Simulation summary

crystal & symmetry & system & method & remark & result \\
\hline
Ru(10-10) with B at the transition state for inward diffusion & - & B areal density 1.4 nm⁻², path endpoints: lowest-energy subsurface sites ≤ 2.15 Å and 2.15–4.3 Å deep & rev-vdW-DF2 & - & z(B) − z(top atoms of clean surface) -2.55 Å; nearest B–Ru separation 1.85 Å; Bader net atomic charge Q(B) 0.54 e \\
hydroxylated anatase TiO2(001), with 4.7 terminal OH per nm² & - & surface O atom (bonded to H and Ti, and to Ti of the adsorbate; 0.4 Å above the adsorbate-free surface's top heavy atom) beside the adsorbed product of the step O-Ti(OMe)3* + H2O → O-Ti(OH)(OMe)2* + MeOH (earlier: Ti(OMe)4 monomer binds at O-H and loses OMe as MeOH), coverage 0.78 per nm² & r2SCAN ΔSCF on r2SCAN+rVV10 geometries & its lab check passed, but had no case like this; the real surface's full reconstruction is left out; the product may have lower forms & O 1s binding energy (referenced to the vacuum level of the adsorbate-free surface, calibrated to one measured line) 537.64 eV; O 1s relative binding energy (substrate line set to zero) 1.99 eV; O 1s initial-state shift vs. the substrate line 0.52 eV; ΔBE_final(O 1s) vs. substrate peak 1.47 eV \\
Si(100)-(2×1) slab with one NH2 at the same end of every dimer in a row and one H at the opposite end & - & surface Si atom (bonded to N and 2 Si, and to O of the adsorbate; 1.5 Å below the adsorbate-free surface's top heavy atom) beside reacted hexafluoroacetylacetone (enol) (inserted into a surface Si-Si bond), coverage = 0.85/nm2 & r2SCAN+rVV10 & other products may be lower & r(Si-N) 1.71 Å; length of the shortest silicon–silicon bond 2.35 Å; largest bond length d(Si–Si) 2.37 Å; length of the Si-O bond to the adsorbed species 1.69 Å \\
NiSi2 & Fm-3m & fluorite-type structure, in shear on (001) along [110], other stresses relaxed & RPBE & past the peak, where the crystal may have given way; past the first instability in r2SCAN & shear stress based on instantaneous area at a shear strain γ of 36.8% 10.8 GPa \\
Zn+Ge co-substituted rocksalt GaN (cation-site fractions: 16.7% Zn, 16.7% Ge) & - & fully relaxed Ga32Zn8Ge8N48 supercell, one special quasi-random structure & LDA & not checked against measurements & a lattice parameter 4.192 Å \\
bilayer of BiTeI (Te-Bi-I from the bottom) in AbC CbA stacking & - & bottom-up stacking notation, uppercase anions & HSE06-D3(BJ) on r2SCAN+rVV10 geometries & not checked against measurements; sensitive to the layer spacing, which this method didn't relax & total energy relative to the AbC AcB stacking 144.71 meV per unit cell \\
α-cristobalite SiO2(101) slab bearing 4.9 single silanols (≡Si-OH) per square nanometer of surface & - & band of the O-H stretch of weakly hydrogen-bonded OH bonded to Si (the higher in wavenumber of 2 such; 2 modes per cell) at the reacting site before the step O-H* + SiH2I2 → O-SiH2I* + HI, supercell cross-section 1.6 nm² & PBEsol & not checked against measurements; rough, from few k-points & IR intensity per cell summed over both in-plane directions 790 km/mol \\
Nb4N3 & I4/mmm & Ir migration by the vacancy mechanism, on Nb's site, paired with a vacancy of Nb & r2SCAN & not checked against measurements; the host rearranges differently round the pair and the lone vacancy & vacancy–solute binding energy, positive for attraction 0.65 eV \\
interstitial H in amorphous In-Si-Zn oxide (In:Si:Zn = 3:1:2) & - & 145-atom sample no. 4 & r2SCAN + transition-state theory & a learned potential made the glass; the activation energy is too high, to judge by measurements on In-Ga-Zn oxides & E_a from an Arrhenius fit of the defect diffusivity over 100–400 °C, charge state +1 1.16 eV; base-10 logarithm of the diffusivity prefactor D_0 in cm²/s in the +1 charge state, 100–400 °C -1.4 \\
h-boron nitride & P63/mmc, #194 & vacant B site, net magnetization 1 μB (q = 0), 2 μB (q = -1) & HSE06 & may be a broken-symmetry spin state; such barriers missed their lab check, and real ones can be far lower & classical barrier to hole trapping by the defect in charge state -1, from configuration-coordinate curves 0.83 eV; ΔE_b for h⁺ capture (Marcus), initial charge state -1 0.75 eV \\
PtSSe (S/Pt/Se, bottom to top) atop monolayer PtSe2, AbC AcB stacking & - & atomic planes listed from the bottom, A/B/C for anions, layers strained to share one in-plane unit cell & rev-vdW-DF2 & not checked against measurements & valence band maximum with respect to the top-surface vacuum level -4.950 eV; E_CBM − E_vac (top side) -4.455 eV \\
polar orthorhombic hafnium(IV) oxide & Pca21, #29 & defect pair of an Y-on-Hf substitution and a H interstitial defect, charge +1, spin 1/2, about C1 symmetry, nucleus: O with 2 Hf at 2.10 to 2.15 Å, 1 O at 2.36 Å and 1 Y at 2.39 Å, with the most spin & HSE06 & the electron may be partly the host's own & p contribution to the site's PAW-sphere spin magnetisation 0.532 electrons \\
beta-Ga2O3 & C2/m & Li on Ga's site next to Zn on Ga's site, in its lowest form at each charge & DD-r2SCAN & not checked against measurements & relaxation volume ΔV_rel of the 0 charge state 7.9 Å³ \\
isolated GaN(0001) slab of 10 cation planes built from the P6_3mc wurtzite phase & - & 2×2 supercell of area 35 Å², with 1 N³⁻ transferred across the film from its negative to its positive face & r2SCAN+rVV10 & not checked against measurements & avg. N bond length (N CN = 3, negative polar face) 1.86 Å; Bader charge averaged over N atoms bound to 3 cations on the face with negative polarization charge -1.49 e \\
beta-carborundum & - & Ir-on-Si substitution, 3C polytype, charge 0, spin 1/2, about Cs symmetry, nucleus: Ir with 4 C at 1.99 to 2.00 Å, part of the defect and with the most spin & PBEsol on HSE06 geometries & probably depends on the cell's size & local spin population from Voronoi analysis 0.106 electrons \\
single Zn adatom on a WS2 monolayer & - & - & r2SCAN+rVV10 & this method missed its lab check on metal adatoms & adsorption energy referenced to the isolated gas-phase atom (negative if bound) -0.169 eV \\
sapphire (aluminum(III) oxide) & - & defect pair of a Ge-on-Al substitution and a Mg-on-Al substitution, charge -1, spin 1/2, about C3 symmetry, nucleus: O with 4 Al at 1.83 to 2.00 Å, 4.22 Å from the atom with the most spin, mean of 3 alike & HSE06 & this charge is never the stable one & isotropic ¹⁷O HFCC -6.31 MHz; ¹⁷O dipolar hyperfine coupling T (A∥ = a_iso + 2T) -0.81 MHz; ¹⁷O quadrupole coupling constant 2.19 MHz; asymmetry parameter of the electric-field-gradient (EFG) tensor 0.81; local spin population from Voronoi analysis 0.005 electrons; atomic s spin population ρ_s (PAW sphere) 0.001 electrons \\
cubic hafnium(III) nitride & Fm-3m, #225 & Cd-on-Hf substitution, element-rich limits at μ_i = μ_i(pure element) or where a vacancy formation energy reaches zero, other compounds neglected & PBEsol on r2SCAN geometries & not checked against measurements & heat of solution of bulk cadmium at the Hf-rich limit 4.40 eV; heat of solution of bulk cadmium at the N-rich limit 2.51 eV \\
Co monomer at an A step (square microfacet) on Rh(111) & - & - & RPBE & the same calculation in r2SCAN+rVV10 missed its lab check on metal adatoms & adsorption energy at the step foot, relative to the free atom (negative = bound) -4.070 eV \\
one cobalt adatom on a 1×1 commensurate silver overlayer two atomic layers thick on Mo(110) & - & - & transition-state theory on PBEsol with r2SCAN+rVV10's prefactor & not checked against measurements; the added element's arrangement is assumed; the prefactor is assumed, and may be tenfold off & exchange rate per path with a surface atom at 25 °C 0.061 s⁻¹; exchange rate per path with a surface atom at 100 °C 35 s⁻¹; exchange rate per path with a surface atom at 250 °C 49000 s⁻¹; exchange rate per path with a surface atom at 400 °C 2.7e+06 s⁻¹ \\
wurtzite Al0.67Sc0.33N(0001) capacitor with short-circuited Al(111) electrodes & - & 8 cation planes thick, ordered alloy with zigzag chains of the rarer cation, fcc Al strained to fit the film, abrupt single-domain model, polarized from bottom to top, with one N vacancy in the layer of cation plane 6 from the bottom, one per 55 Å², neutral cell & PBEsol with a finer k-mesh on r2SCAN+rVV10 geometries & not checked against measurements; an electrode reconstructed & formation energy of a vacancy with respect to N2 at 0 K, without correction 4.43 eV \\
zinc blende Si0.5Ge0.5 & - & defect pair of a Sn-on-Ge substitution and a H interstitial defect, an ordered alloy, charge 0, spin 1/2, about C3v symmetry, nucleus: Si with 4 Ge at 2.40 Å, 6.14 Å from the atom with the most spin, mean of 3 alike & DD-PBE0 on HSE06 geometries & this charge is never the stable one; sensitive to the k-mesh & local spin population from Voronoi analysis 0.012 electrons \\
the reaction Ni(CO)* → Ni* + CO* on Al/Ni-terminated NiAl(110) precovered with 4.3 Al(CH3) per nm² & - & 0.94 nm² cell & RPBE//rev-vdW-DF2 & the barrier may be too high, as the path starts above the reactants' lowest state & activation barrier relative to the adsorbed reactant 1.90 eV; reverse barrier referenced to the products adsorbed separately 1.29 eV; ΔE_a,app (covered − clean), with gas-phase reference states -0.36 eV \\
SiO2/Si3N4 interface & - & N atom (bonded to 2 Si at 1.72 to 1.77 Å and 1 Sb at 2.18 Å; bonded to the added Sb; 5.1 Å into the amorphous Si3N4 from the other interface) at a Si dangling bond (backed by three N) with Sb in place of the Si (charge 0; 6.6 Å into the amorphous Si3N4 from the interface) in a stack & r2SCAN ΔSCF on HSE06 geometries & atoms' shifts narrowly missed their lab check; one small model of the interface & ΔE_B(N 1s) referenced to the average line position inside the a-Si3N4 layer without the defect -0.33 eV \\
a single Bi adatom on Mg(0001) & - & - & r2SCAN+rVV10 & - & shortest adatom–Mg bond length at the global-minimum site 2.83 Å; vertical adatom height in the most favourable adsorption site, referenced to the clean surface's outermost atom 2.01 Å; adatom local spin magnetic moment, magnitude, by Hirshfeld analysis at the energetically most favorable site 0.00 μB \\
β-Si3N4(0001) surface with 6.0 NH2 and 6.0 NH groups per nm² & - & C atom (in a molecule with no bond to the surface; bonded to N and 3 C; one of 2 alike) of intact adsorbed Mo(NtBu)2(NMe2)2, coverage = 0.67/nm2 & HSE06 ΔSCF on r2SCAN+rVV10 geometries & not checked against measurements & core-level C 1s binding-energy shift (relative to C bonded to N and 3 C in gaseous Mo(NtBu)2(NMe2)2) -0.37 eV \\
amorphous Ga-Zn oxide (Ga:Zn = 1:2) & - & Zn atom (bonded to 5 O; 3.12 Å from the defect) at an O vacancy holding two H (charge 0; as two H on metals; the missing O was bonded to 1 Ga and 3 Zn; nearest metals Zn at 2.0 Å, Ga at 2.2 Å, Zn at 2.3 Å, Zn at 2.3 Å and Ga at 3.3 Å) & LAK on r2SCAN geometries & such values missed their lab check; a learned potential made the glass & ⁶⁷Zn NMR quadrupolar coupling parameter C_Q 12.1 MHz \\
wurtzite AlN & P63mc & Cr on Al's site, charge -2, spin 5/2, about C3v symmetry, nucleus: Al with 4 N at 1.81 to 1.92 Å, 3.09 Å from the atom with the most spin, mean of 6 alike & r2SCAN on HSE06 geometries & - & ²⁷Al quadrupolar coupling constant -6.98 MHz; local spin population from Voronoi analysis 0.035 electrons \\
gaseous Zr(NEt2)2 & - & name: bis(diethylamido)zirconium & G0W0@ωB97X-D3(BJ)//ωB97X-D3(BJ) & not checked against measurements; a ground state's spin is unsure; spin-contaminated & vertical ionization energy from occupied level 19 (counted from the HOMO, degenerate levels as one) 20.7 eV; vertical ionization energy from occupied level 20 (counted from the HOMO, degenerate levels as one) 22.7 eV; vertical ionization energy from occupied level 21 (counted from the HOMO, degenerate levels as one) 24.3 eV; vertical ionization energy from occupied level 22 (counted from the HOMO, degenerate levels as one) 27.0 eV; vertical ionization energy from occupied level 23 (counted from the HOMO, degenerate levels as one) 35.5 eV \\
one additional Rh atom in an amorphous SiOₓ network with x = 1.75 & - & q = -1, midgap Fermi level, mean over the most stable site in each supercell & HSE06 on r2SCAN geometries & not checked against measurements; the glass is a bond-switching model & formation energy with μ_Rh set to the energy of an isolated Rh atom -1.85 eV \\
dissociation of adsorbed MoI4 into adsorbed MoI3 and I on H-covered, Si-terminated tetragonal MoSi2(112) (7.3 H nm⁻²) & - & cell cross-section 1.24 nm^2 & harmonic transition-state theory on optB88-vdW//rev-vdW-DF2 & the same calculation in rev-vdW-DF2 missed its lab check on clean surfaces' barriers; the surface itself rearranges; the layer rearranges into a higher form than its reference, and a lower one may exist; may be too fast, as any rise to the separated fragments isn't counted & log10 of the reactive sticking coefficient at 300 °C, neglecting site blocking by the layer 0.0 \\
amorphous In-Ga-O with In:Ga = 1:2 & - & In atom (bonded to 7 O at 2.08 to 2.62 Å), non-defective cell, melt-quench realization 7 & r2SCAN with semicore states & such values missed their lab check, which had only other elements; a learned potential made the glass & indium-115 quadrupolar coupling C_Q -262 MHz \\